[r2SCAN meta-GGA] orthorhombic Sr-Mg-Rh compound SrMgRh (Pnma, orthorhombic): bulk modulus = 51 GPa
[r2SCAN meta-GGA] Zr2NiSi (P21/m): bulk modulus = 143 GPa
[r2SCAN meta-GGA] BaCaMg (Imma): bulk modulus = 16 GPa
[r2SCAN meta-GGA] trigonal La-Y-Cu-Ga compound LaYCu2Ga2 (P-3m1, trigonal): bulk modulus = 80 GPa
[r2SCAN+rVV10] monoclinic magnesium zinc telluride (MgZn2Te3) (Cc, monoclinic): bulk modulus = 47 GPa
[r2SCAN meta-GGA] orthorhombic iron cobalt phosphide (FeCoP2) (Pmc21, orthorhombic): bulk modulus = 206 GPa
[r2SCAN+rVV10] orthorhombic lanthanum manganese tin selenide (La2MnSnSe5) (Cmc21, orthorhombic): bulk modulus = 58 GPa
[r2SCAN+rVV10] triclinic C14H14CuN4O8 (P-1, triclinic): bulk modulus = 23 GPa